V₃IrN (space group Pm3̄m, no. 221) / MACE-MPA-0 (machine-learned potential) / minimum optical phonon frequency ω_min at the Γ point (imaginary modes negative) 100.2 cm-1
Ba₄CuAuSb₂ (space group P4/mmm, no. 123) / r2SCAN meta-GGA / volume per atom 35.1 Å³/atom